Computed values

r2SCAN predicts that FeRh5Pd2 (space group I4/mmm, #139) has a real permittivity ε′ at 633 nm of -27 and an absorptive part ε_2 of the complex permittivity for 633 nm light of 31. r2SCAN predicts that LaRhN3 (space group Cmmm, #65) has a real permittivity ε′ at 633 nm of 4.9 and an absorptive part ε_2 of the complex permittivity for 633 nm light of 13. r2SCAN gives Ca4ZnGa2 (space group R-3m, #166) a real permittivity ε′ at 633 nm of -1.7 and an absorptive part ε_2 of the complex permittivity for 633 nm light of 10. r2SCAN predicts that MgPt9In2 (space group P4/mmm, #123) has a real permittivity ε′ at 633 nm of 2.6 and an absorptive part ε_2 of the complex permittivity for 633 nm light of 39.